DFT results

DFT-r2SCAN predicts that an O atom (bonded to 2 Ga; 3.15 Å from the defect) at an O vacancy (charge 0; the missing O was bonded to 4 Ga; nearest metals Ga at 1.5 Å, Ga at 1.8 Å, Ga at 2.3 Å, Ga at 2.3 Å and Ga at 3.4 Å) in Ga$_{2}$O$_{3}$ (amorphous) (remark: not checked against measurements; a learned potential made the glass; with the core hole its sign may differ) has an initial-state O 1s binding-energy shift (relative to its element's mean in the defect-free film) of -0.92 eV and an initial-state O 1s binding-energy shift (relative to the same atom without the defect) of -0.45 eV.